DFT results

crystal & case & method & result \\
\hline
W(110) (clean surface) & reaction AlEt3 → AlEt2* + Et* (AlEt3 = triethylaluminium) at a full inhibitor layer of aniline (bound by aniline → C6H6N* + ½ H2; 2.0 per nm²), 1.48 nm² cell & r2SCAN+rVV10 & TS bond length of the reacting Al–C pair 2.13 angstrom; TS bond length of the reacting Al–W pair 3.30 angstrom; TS bond length of the reacting C–W pair 2.51 angstrom \\
Ru(0001) (clean surface) & reaction AlMe2(OiPr) → AlMe(OiPr)* + Me* (AlMe2(OiPr) = isopropoxodimethylaluminium) at a full inhibitor layer of aniline (bound by aniline → C6H6N* + ½ H2; 1.9 per nm²), 1.57 nm² cell & r2SCAN+rVV10 & TS bond length of the reacting Al–C pair 2.58 angstrom; TS bond length of the reacting Al–Ru pair 2.70 angstrom; TS bond length of the reacting C–Ru pair 2.18 angstrom \\